{"formula": "chromium thiochloride", "sg": "I4_1md", "case": "transition: Curie", "xc": "r2SCAN+rVV10 fit to orders, Monte Carlo", "Curie temperature from exchange parameters fitted to energies of magnetic configurations [K]": 220}